Task: estimate the binary-encounter-Bethe (BEB) theory on Hartree-Fock orbitals with an ωB97M-V threshold result for gaseous Si(vinyl)Cl (name: chloro(vinyl)silicon) (remark: not checked against measurements).
Answer: ionization rate constant K_iz for Maxwellian electrons at T_e = 2 eV 4.5e-16 m³/s, ionization rate constant K_iz for Maxwellian electrons at T_e = 3 eV 3.2e-15 m³/s, ionization rate constant K_iz for Maxwellian electrons at T_e = 5 eV 1.8e-14 m³/s and ionization rate constant K_iz for Maxwellian electrons at T_e = 10 eV 8.8e-14 m³/s

Task: estimate the ωB97M-V//PBE0-D3(BJ) result for gaseous Ge(NEtMe)2.
Answer: spin multiplicity of the lowest-energy spin state 1

Q: What does ωB97M-V//ωB97X-D3(BJ) give for the gas-phase dissociative ionization e⁻ + GaCl2(NEt2) → GaCl2⁺ + NEt2 + 2 e⁻ (remark: not checked against measurements)?
A: The 0 K thermochemical threshold energy is 11.23 eV.

Q: What does PBE0-D3(BJ) give for the gas-phase reaction SiH3OCH(CH2N(CH3)2)(CH3) → SiH3OCH(CH2NCH3)(CH3) + CH3 (remark: not checked against measurements)?
A: The enthalpy change for the reaction at 298 K is 318.6 kJ/mol and the entropy of reaction at 298 K and 1 bar is 191 J/(mol K).